Simulation summary

With rev-vdW-DF2, we obtain for SnPbTeSe (space group P4/mmm) an E_f of -0.45 eV/atom.
Calculations on NaBiTeSe (space group P3m1) (2 + 2 superlattice) with PET-MAD-S 1.6+D3(BJ) (machine-learned potential) yield an E_f of -0.55 eV/atom.
Calculations on CoMnLa₂SiGe (space group Pmm2) (1:1 superlattice) with SevenNet-l3i5 (machine-learned potential) yield an E_f of -0.58 eV/atom.
Calculations on hexagonal InGaO3 (space group P63/mmc) with GGA-PBE yield an E_f of -1.70 eV/atom.
With WC, we obtain for the tantalum tin carbide TaSnC₂ (space group P3m1) (2:2 superlattice) (remark: doubtful: it includes the strain energy of another functional's geometry) an E_f of 0.45 eV/atom.
With DFT-LDA, we obtain for a nanosheet of MoSeTe an E_f of -0.36 eV/atom.
Calculations on the Mn-Ni-Cu-Bi compound Mn₂NiCuBi₂ (space group P4̄m2) with GGA-PBEsol yield an E_f of 0.20 eV/atom.
Calculations on A15 Nb₃In with PET-MAD-S 1.6 (machine-learned potential) yield an E_f of -0.06 eV/atom.